ωB97M-V//r2SCAN+rVV10 predicts that the reaction OH* + HCOOH → O2CH* + H2O (surface group's replacement) on rutile SnO2(110), hydroxylated with 4.7 terminal OH/nm² and 4.7 bridging OH/nm² (1.29 nm² cell) (remark: not checked against measurements; sensitive to the slab's thickness) has a binding energy before reaction (negative if bound) of -0.71 eV, a reaction energy after desorption of the gaseous product, relative to the separated reactants of 0.08 eV, a ΔE_rxn from the separated reactants to the separated products, at the most favourable site found of -0.21 eV, a reaction energy from separated reactants to adsorbed products, before desorption of -0.71 eV and an E_des (product) of 0.79 eV.
PBEsol gives a palladium interstitial defect (Pd_i) in theta-alumina (in the lowest form on its migration path) (remark: a rival form or path lies close; not checked against measurements) a relaxation volume ΔV_rel of the +2 charge state, Fermi energy at the valence band edge of 14.3 Å^3 and a relaxation volume at charge +2, Fermi level at the bottom of the conduction band of 28.6 Å^3.
r2SCAN predicts that a carbon substitutional on oxygen (C_O) in hexagonal lanthanum oxide (net spin 0 μB at charge +6 and 1 μB at charge +5, in a metastable form at charge +6) (remark: one charge is never the lowest (negative U); an unsure charge correction; such values missed their lab check) has a spectral width of the emission at T = 0 K (e⁻ capture, initial q = +6) of 0.41 eV.
r2SCAN with HSE06 band edges gives Bi on Li's site in ferroelectric LiNbO3 (space group R3c) (remark: an unsure finite-size correction; such peaks were too low in GaN) a photoluminescence peak energy for radiative recombination of a conduction-band electron with the defect in charge state +4 of 1.86 eV.
optB88-vdW on rev-vdW-DF2 geometries gives an ordered monolayer of the carboxylic acid C13H23F3O2 (R-COOH → RCOO* + ½ H2, R = 12,12,12-trifluorododecyl) on uncoated NiAl(110) substrate (2.89 molecules per nm², 1 per cell) (remark: this kind of calculation missed its lab check; such changes were mostly too negative; noisy by about 0.05 eV) a coating-induced work function change of -1.06 eV.
PBEsol ΔSCF on r2SCAN+rVV10 geometries predicts that a Cl atom (in Cl2Hf; bonded to Hf, and to Zr of the surface) of the adsorbed product of the step O-H* + O-HfCl3* → (O)2HfCl2* + HCl (earlier: HfCl4 binds at O-H and loses Cl as HCl) on hydroxylated monoclinic ZrO2(-111) surface (4.5 bridging OH/nm²) (coverage 0.75 per nm²) (remark: its lab check passed, but had no case like this; the product may have lower forms) has a binding energy Eb of the chlorine 2p3/2 level with respect to the vacuum level of the surface without adsorbates (calibrated to one measured line) of 203.26 eV.
r2SCAN predicts that lead interstitial in hydrogenated silicon nitride glass (SiN:H), 20 at.% hydrogen (charge +4, mean over cells' lowest sites) (remark: this method missed its lab check; the glass is a bond-switching model; the guest binds to a flaw of the glass in some cells) has a minimum interatomic distance to Pb of 2.40 Å.
PBEsol ΔSCF on r2SCAN geometries gives a chlorine–lithium defect pair (Cl_Se–Li_Zn) in zinc-blende ZnSe (space group F-43m) (charge 0, atom: Li with 1 Cl at 2.46 Å and 3 Se at 2.48 Å, part of the defect) (remark: such values missed their lab check, which had only other elements) a Li 1s binding energy minus that of lithium substituting for zinc in charge state -1 of 0.97 eV.